Calculated properties

According to DFT-PBEsol, an Al_Si center (site 1 of 2) in ordered Hf0.5Zr0.5SiO4 (I-4m2) (1 in 6) has a calculated widest gap near the Fermi level of 4.634 eV and a calculated gap between filled and empty levels of 0.000 eV.
According to DFT-PBE, NbMnP2(10-10) surface (P-3m1) (8.6 Å film) has a density of states within about 0.2 eV of the Fermi level of 0.671 states/eV per atom, a spin polarisation near the Fermi level of -31.53 % and a largest spin moment on one atom of 2.895 μB.
According to DFT-PBE, CaKCO3F(11-20) surface (P-6m2) (5.2 Å film) has an ionization potential of 5.57 eV.
According to DFT-PBE, a neutral Va_Ti center in rutile (titanium dioxide) (24-atom cell) has a mean outward shift of the defect site's first shell of neighbours of 0.177 Å and a largest shift of a host atom of 0.429 Å.
According to DFT-PBEsol, the (010) surface of ZnGeN2 (P21/c) (15.9 Å film) has a surface energy of 1.42 J/m².
At the DFT-r2SCAN level, a neutral Va_C center (site 7 of 7) in Sn2Si6C7Ge (P3m1) (48-atom cell) shows a density of states within about 0.4 eV of the Fermi level of 0.170 states/eV per atom.
According to DFT-PBE, AlGaO3 (R3c) has a lattice constant a of 4.939 Å, a lattice constant c of 13.35 Å, a density of 5.112 g/cm³, a mean distance to the nearest neighbour of 1.902 Å and a mean distance from Al to its 6 nearest neighbours of 1.943 Å.
According to DFT (LDA), ordered PdSe0.5Te0.5(11-20) surface (P-6m2) (8.1 Å film) has a work function of 5.20 eV.
At the DFT-PBE level, Pt3Ni5GeSi7 (Pm) shows an energy of formation of -0.53 eV per atom.
According to revTPSS, Ta6NbC7 (R-3m) (remark: doubtful: it includes the strain energy of another functional's geometry) has an energy of formation of -0.72 eV per atom.
According to WC, wurtzite aluminum arsenide(11-20) surface (P63mc) (16.0 Å film) has a calculated smallest direct gap of 1.646 eV. Experiment gives bulk AlAs (zincblende, F-43m) a smallest direct gap of 3.03 eV (300 K, excitonic gap, photoluminescence).
At the PW91 level, L21 MnCo2Ti(110) surface (8.3 Å film) (remark: doubtful) shows a work function of 4.51 eV.
At the DFT-PBE level, ordered Cd0.2Zn0.8S (R3m) shows a lattice constant a of 3.911 Å and a lattice constant c of 48.28 Å.
According to DFT-PBE, a Pb_Ge center in PdIrGe (P4/nmm) (1 in 8) has a substitution energy of 1.56 eV.
At the DFT (LDA) level, a two-dimensional crystal of BiSbTe3 (R3m) (2 layers) (remark: doubtful) shows an ionization potential of 5.06 eV.
At the PET-OMat-S (machine-learned potential) level, the (101) surface plane of dicobalt boride (Co2B) (I4/mcm) (4.8 Å film) shows a surface energy of 2.66 J/m².